DFT-r2SCAN predicts that AgZr₃N (No. 221) has a NN Zr–N separation of 2.23 Å and a NN Zr–Ag separation of 3.16 Å.
DFT-r2SCAN predicts that Ru₂MgP (No. 63) has a NN Ru–P separation of 2.30 Å and a NN Mg–P separation of 2.67 Å.
DFT-r2SCAN gives Ga₂PbS₄ (No. 70) a NN Ga–S separation of 2.25 Å and a NN Pb–S separation of 3.10 Å.
DFT-r2SCAN gives Ti4GaAlO2 (P-6m2) a NN Ti–O separation of 2.13 Å, a NN Ti–Ga separation of 2.73 Å and a NN Ti–Al separation of 2.77 Å.
DFT-r2SCAN gives InAg₆F₁₂ (No. 148) a NN In–F separation of 2.08 Å and a NN Ag–F separation of 2.17 Å.
DFT-r2SCAN gives La3Mg3PtIn2 (P-62m) a NN Mg–Pt separation of 2.96 Å, a NN La–Pt separation of 3.01 Å and a NN Mg–In separation of 3.05 Å.
r2SCAN+rVV10 predicts that SnHg₂Br₂ (No. 166) has a NN Sn–Br separation of 2.98 Å and a dNN(Hg–Hg) of 3.15 Å.
DFT-r2SCAN predicts that Sc4Ni5Zn (P4/mmm) has a dNN(Ni–Ni) of 2.52 Å, a NN Ni–Zn separation of 2.54 Å and a NN Sc–Ni separation of 2.70 Å.
DFT-r2SCAN predicts that Sn₃Au₂Sc₃ (No. 189) has a NN Au–Sn separation of 2.89 Å and a NN Sc–Au separation of 2.92 Å.
DFT-r2SCAN gives InPdIrHf (No. 216) a NN Hf–Ir separation of 2.82 Å, a NN Hf–Pd separation of 2.82 Å and a NN Ir–In separation of 2.82 Å.
DFT-r2SCAN gives LaCu2Zn (P63/mmc) a NN Cu–Zn separation of 2.52 Å and a NN La–Cu separation of 2.88 Å.
DFT-r2SCAN predicts that PdIr₂Y₃ (No. 65) has a NN Y–Ir separation of 2.96 Å and a NN Y–Pd separation of 2.98 Å.